DFT results

crystal, system, theory, remark, nuclear quadrupole coupling constant C_Q of ¹⁷O [MHz]
amorphous InGaZnO4 of low density (5.24 g/cm³), "O atom (bonded to 1 In, 2 Ga and 1 Zn at 1.89 to 2.42 Å), defect-free, quenched sample 2", r2SCAN with semicore states, such values missed their lab check; a learned potential made the glass, -2.67